First-principles data

RbFeSeS [C2/m]
functional: r2SCAN+rVV10
electron band mass: 7.60 m_0

Ir2 Ta1 Zn1 [Pmmm, No. 47]
functional: r2SCAN
V/N: 15 Å³ per atom

As2 Ba1 Hf1 [P63/mmc, No. 194]
functional: r2SCAN+rVV10
elastic stiffness constant C11: 111 GPa
elastic stiffness constant C12: 44.7 GPa
elastic stiffness constant C13: 50.1 GPa
elastic stiffness constant C33: 137 GPa
elastic stiffness constant C44: 56.5 GPa

Cu1 Ga1 Hf1 [P63/mmc, No. 194]
functional: r2SCAN
Bader volume averaged over Hf sites: 14.7 Å³
Bader volume averaged over Cu sites: 15.7 Å³
Bader volume averaged over Ga sites: 17.6 Å³

Mg1 Pd9 Ta2 [I4/mmm, No. 139]
functional: r2SCAN
NN Pd–Pd separation: 2.72 Å
nearest-neighbour Ta–Pd distance: 2.72 Å
nearest-neighbour Mg–Pd distance: 2.79 Å

beta-BaMo2TeO9
functional: r2SCAN
Bader volume averaged over Ba sites: 23.8 Å³
Bader volume averaged over Mo sites: 9.0 Å³
Bader volume averaged over Te sites: 17.2 Å³
Bader volume averaged over O sites: 14.0 Å³

Ca1 F4 Ni1 [C2/c, No. 15]
functional: r2SCAN+U
pressure coefficient of the band gap dE_g/dP: 0.6 meV/GPa
theoretical hydrostatic deformation potential of the gap (dE_g/dlnV): -0.05 eV
theoretical logarithmic volume derivative of the minimum direct bandgap: 0.14 eV
logarithmic volume derivative of the magnetic moment: 0.00
bulk modulus: 84.7 GPa

Ga3 N1 O3 [P-6, No. 174]
functional: r2SCAN
nearest-neighbour Ga–N distance: 1.82 Å
nearest-neighbour Ga–O distance: 1.87 Å

double perovskite Mn2CrSbO6
functional: r2SCAN+U shifted to the HSE06 gap
photon energy at which the direct absorption coefficient reaches 1 μm⁻¹: 3.74 eV
theoretical energy difference ΔE (absorption onset minus band gap): 0.20 eV
photon energy at which the direct absorption coefficient reaches 10 μm⁻¹: 4.90 eV
direct absorption coefficient at 589 nm: 0.00 per μm
theoretical maximum power conversion efficiency of a 0.5 μm thick solar cell from direct absorption: 0.4 %

Br2 Hg1 K2 N2 O12 [Pnnm, No. 58]
functional: r2SCAN
number of electrons in occupied 4p states per Br atom: 2.4
occupied Br 4p band centre relative to the VBM: -6.18 eV
number of electrons in occupied 2p states per O atom: 4.6
occupied O 2p band centre relative to the VBM: -2.79 eV

C4H10Cl2N2NiO2 [P21/c, No. 14]
functional: r2SCAN+rVV10
effective hole mass along a direction tilted 2° from the c axis: 5.0 m_0
hole eff. mass (b direction): 5.8 m_0
valence-band hole effective mass at an angle of 2° to the reciprocal axis a*: 46 m_0

In2 Sn1 Sr8 [C2/m, No. 12], 119Sn nuclear gamma resonance (NGR) spectrum
functional: r2SCAN
Sn Mössbauer isomer shift with respect to CaSnO3 or SnO2: 1.97 mm/s
tin quadrupole splitting Δ: -0.59 mm/s
V_zz at the Sn nucleus: 6.52 ×10²¹ V/m²
EFG asymmetry parameter η at the Sn site: 0.79